Calculated properties

formula	system	functional	remark	result
Cr(CO)6 on bare alpha-Al2O3(0001)	non-dissociative adsorption, θ = 0.73 nm⁻²	rev-vdW-DF2//r2SCAN+rVV10	not checked against measurements	adsorption energy (negative if bound) -0.99 eV
acetylacetone (enol) adsorbed on Ge(100)-(2×1), with one H on each dimer atom	non-dissociative adsorption, θ = 0.78 nm⁻²	rev-vdW-DF2//r2SCAN+rVV10	not checked against measurements	adsorption energy (negative if bound) -0.38 eV
CO adsorbed at the bare (110) facet of In0.5Ga0.5As	non-dissociative adsorption, θ = 0.69 nm⁻²	rev-vdW-DF2//r2SCAN+rVV10	the same calculation in r2SCAN+rVV10 missed its lab check; the alloy is an ordered stand-in	adsorption energy (negative if bound) -0.34 eV
SiH2Br2 adsorbed on Si-terminated tetragonal MoSi2(112)	-	RPBE//rev-vdW-DF2	the same calculation in rev-vdW-DF2 missed its lab check	adsorption energy E_ads (negative = bound) 0.18 eV; energy of formation from HBr(g), SiH4(g) and H2(g) -1.20 eV
atomic F adsorbed on amorphous HfO2 with 6.7 F per nm²	coverage 0.84 per nm²	rev-vdW-DF2//r2SCAN+rVV10	not checked against measurements; one small patch, and a learned potential made the glass; the surface is metastable, as it has a lower form	adsorption energy (negative if bound) -3.02 eV; binding energy relative to ½ F2 (negative = more stable than ½ F2) -1.84 eV
single chlorine atom adsorbed on the clean β-Mo2N(001) surface	surface coverage 0.69 /nm²	r2SCAN+rVV10	this method missed its lab check; the surface is metastable, as it has a lower form; a bond of the surface opens	adsorption energy (negative if bound) -4.44 eV; binding energy relative to ½ Cl2 (negative = more stable than ½ Cl2) -3.13 eV
BH3 adsorbed on the Mo(110) surface precovered with 2.9 × 10^14 (CH3)3CN/cm²	periodic surface cell of 1.75 square nanometres	rev-vdW-DF2	this method missed its lab check on clean surfaces	adsorption energy E_ads (negative = bound) -2.89 eV
HfCp2Me2 adsorbed on bare monoclinic WO3(001)	coverage 0.92 per nm², intact	r2SCAN+rVV10	not checked against measurements; at best metastable, as a reacted form is lower in r2SCAN+rVV10	adsorption energy (negative if bound) -1.13 eV
W(CO)6 adsorbed on Ru(0001), with a quarter layer of O in hcp hollows (2×2)	coverage 0.99 per nm², intact	r2SCAN+rVV10	not checked against measurements; at best metastable, as a reacted form is lower in r2SCAN+rVV10	adsorption energy (negative if bound) -3.01 eV
hexafluorobutadiene adsorbed on TiN(111), with a full layer of NH in the places of the next N	non-dissociative adsorption, θ = 1.08 nm⁻²	rev-vdW-DF2	not checked against measurements; an idealized termination	adsorption energy (negative if bound) -0.34 eV
Ti(NMe2)4 adsorbed on Si(111), with one CH3 on each top Si atom	coverage 0.87 per nm², intact	rev-vdW-DF2//r2SCAN+rVV10	not checked against measurements	adsorption energy (negative if bound) -0.49 eV
SiH2 adsorbed on bare cubic TaN(100), distorted	coverage 0.65 per nm², intact	RPBE	the same calculation in r2SCAN+rVV10 missed its lab check; the thin slab distorts; the surface is metastable, as it has a lower form; a bond of the surface opens	adsorption energy (negative if bound) -3.96 eV
GaAs(110) surface bearing one OH per topmost Ga and one H per topmost As plus adsorbed atomic oxygen	surface coverage 0.74 /nm²	r2SCAN+rVV10	not checked against measurements; the surface is metastable, as it has a lower form; at best metastable, as a reacted form is lower in r2SCAN+rVV10; a bond of the surface opens	adsorption energy (negative if bound) -4.43 eV; binding energy relative to ½ O2 (negative = more stable than ½ O2) -1.59 eV
AlMe3 adsorbed on fluorinated MgO(111), with 13.1 bridging F per nm²	non-dissociative adsorption, θ = 1.09 nm⁻²	r2SCAN+rVV10	not checked against measurements; counts from the monomer, though the vapour can be largely dimers	adsorption energy (negative if bound) -0.46 eV
HfCl4 on Si-H-terminated α-cristobalite SiO2(101) (4.9 Si-H per nm²)	non-dissociative adsorption, θ = 0.61 nm⁻²	RPBE-D3//r2SCAN+rVV10	not checked against measurements	adsorption energy (negative if bound) -0.42 eV
SiH2(NHtBu)2 adsorbed on fluorinated monoclinic ZrO2(-111), with 18.0 F per nm²	non-dissociative adsorption, θ = 0.75 nm⁻²	r2SCAN+rVV10	not checked against measurements; the surface is metastable, as it has a lower form; a bond of the surface opens	adsorption energy (negative if bound) -1.10 eV
SiF3I* on Si-terminated TiSi2(021) (C49 phase, cell with a < c < b)	-	RPBE//rev-vdW-DF2	the same calculation in rev-vdW-DF2 missed its lab check	adsorption energy E_ads (negative = bound) 0.14 eV; energy of formation from HF(g), SiH4(g), HI(g) and H2(g) -3.84 eV
Al(CH3)Cl2 adsorbed on Rh(211)	-	RPBE//rev-vdW-DF2	the same calculation in rev-vdW-DF2 missed its lab check; some starts fell apart, so it may be short-lived	adsorption energy E_ads (negative = bound) -1.35 eV; formation energy relative to Al(s), CH4(g), HCl(g) and H2(g) -2.77 eV
adsorbed C2H6 on an unsupported MoS2 monolayer	non-dissociative adsorption, θ = 0.72 nm⁻²	HSE06-D3//r2SCAN+rVV10	not checked against measurements	adsorption energy (negative if bound) -0.28 eV
TiCl4 adsorbed on the clean anatase TiO2(101) surface	non-dissociative adsorption, θ = 0.86 nm⁻²	HSE06-D3//r2SCAN+rVV10	not checked against measurements	adsorption energy (negative if bound) -2.06 eV
2,2,6,6-tetramethyl-3,5-heptanedione (enol) adsorbed on β-Si3N4(0001) with 6.0 NH2 and 6.0 NH per nm²	non-dissociative adsorption, θ = 0.67 nm⁻²	HSE06-D3//r2SCAN+rVV10	not checked against measurements	adsorption energy (negative if bound) -0.78 eV
HCN adsorbed on Hf/N-terminated HfN(100)	-	rev-vdW-DF2	this method missed its lab check; the program warned about an electronic state	adsorption energy E_ads (negative = bound) -1.82 eV; energy of formation from CH4(g), NH3(g) and H2(g) 1.40 eV
CH3NCH2 adsorbed on the Si-terminated TiSi(210) surface (b < c < a)	-	RPBE//rev-vdW-DF2	the same calculation in rev-vdW-DF2 missed its lab check	adsorption energy E_ads (negative = bound) -0.65 eV; energy of formation from CH4(g), NH3(g) and H2(g) 2.67 eV
adsorbed Ir(CH2CHCH2)(CO)3 on Ir(211)	-	optB88-vdW//rev-vdW-DF2	the same calculation in rev-vdW-DF2 missed its lab check; some starts fell apart, so it may be short-lived	adsorption energy E_ads (negative = bound) -3.83 eV; formation energy relative to Ir(s), CH4(g), H2O(g) and H2(g) 5.55 eV